compound  symmetry  system  method  remark  result
Ti6C5O  C2/m  (010) surface, 9.1 Å film  r²SCAN  -  surface energy σ 4.24 J m⁻²
ordered W0.5Mo0.5SeTe  Cm, #8  freestanding sheet, 1L  HSE06+D3  -  energy of cleavage 0.33 J m⁻²
Mg4Pt5Al  P4/mmm  In substituting for Al, 1 in 4  BEEF-vdW  doubtful: it includes the strain energy of another functional's geometry  substitution energy 1.86 eV
(10-10) RhCo2NiAl4 surface  R-3m, #166  5.9 Å thin film  GGA-PBEsol  -  surface energy σ 2.43 J m⁻²